Simulation summary

Q: What does mBEEF give for the neutral Al vacancy (next to 2 N) in Ga4Al4N5As3 (#8) (32-atom supercell, referenced to the pure elements) (remark: doubtful: it includes the strain energy of another functional's geometry)?
A: The formation energy is 2.73 eV.

Task: estimate the DFT-r2SCAN result for the neutral Hf vacancy in HfNi6Sn (#123) (32-atom supercell, referenced to the pure elements).
Answer: formation energy 4.74 eV

Q: What does MS2 give for a neutral Ti-on-Sn antisite defect in Ti4AlSnC2 (#187) (32-atom supercell, referenced to the pure elements) (remark: doubtful: it includes the strain energy of another functional's geometry)?
A: The formation energy is 1.28 eV.

Task: estimate the MACE-MPA-0 (machine-learned potential) result for the neutral Ga vacancy in Ti3GaC (#65) (30-atom supercell, referenced to the pure elements).
Answer: formation energy 3.23 eV

Task: estimate the DFT-r2SCAN result for the neutral Ni vacancy (site 3 of 5) in VNi14Ge (#123) (32-atom supercell, referenced to the pure elements) (remark: doubtful).
Answer: formation energy 1.77 eV

Q: What does GAM give for the neutral Zn vacancy (5-fold site) in Ca2Zn3Ga4Si (#115) (30-atom supercell, referenced to the pure elements) (remark: doubtful: it includes the strain energy of another functional's geometry)?
A: The formation energy is 0.10 eV.

Task: estimate the DFT-PBEsol result for the neutral Si vacancy (5-fold site) in Ca2Pt7GaSi3 (#119) (26-atom supercell, referenced to the pure elements).
Answer: formation energy 3.25 eV

Task: estimate the r²SCAN+SOC result for the neutral C interstitial in Y8GeSe3S3 (#166) (30-atom supercell, referenced to the pure elements) (remark: doubtful: it includes the strain energy of another functional's geometry).
Answer: formation energy -1.28 eV